First-principles data

amorphous SiO₂ with 4.1×10¹⁴ OH/cm², reaction O-H* + HfCl4 → O-HfCl3* + HCl at a full inhibitor layer of trimethoxy(phenyl)silane (bound by SiPh(OMe)3 + H* → SiC8H11O2* + CH4O; 2.1 per nm²), 1.45 nm² cell by rev-vdW-DF2//r2SCAN+rVV10 (remark: not checked against measurements; one patch of a glass that a learned potential made; the slab has a lower form) → transition-state energy (relative to the separated reactants) -0.44 eV, activation barrier (from the adsorbed state) 0.61 eV, shift of the transition-state energy by the inhibitor (inhibited less uninhibited surface, each at its best site) 0.02 eV, reaction energy (from the separated reactants to the adsorbed products) -0.62 eV, reaction energy (from the separated reactants to the separated products) -0.36 eV